Mo(C<sub>6</sub>H<sub>6</sub>)<sub>2</sub> adsorbed on a bare RuO<sub>2</sub>(110) slab, not dissociated, surface concentration 0.85E14 cm-2; r2SCAN+rVV10 (remark: partly dissociated, with a bond stretched by over 18%; the slab's magnetism is unchecked; the slab's magnetism is probably much exaggerated; at best metastable, as a reacted form is lower in r2SCAN+rVV10); total Bader charge summed over the adsorbate atoms, net of nuclear charge 1.59 e; Δφ upon adsorption -2.12 eV; magnitude of the net Hirshfeld spin moment on the adsorbate 1.01 μ_B
Co on S's site in free-standing monolayer 2H-WS2; rev-vdW-DF2 (remark: a lower bound, as the guest's own compounds aren't counted; not checked against measurements); formation enthalpy of the neutral defect, ΔH<sub>f</sub>(q = 0), W-rich, Co chemical potential set by hcp Co 2.98 eV; formation enthalpy of the neutral defect, ΔH<sub>f</sub>(q = 0), S-rich, Co chemical potential set by hcp Co 4.23 eV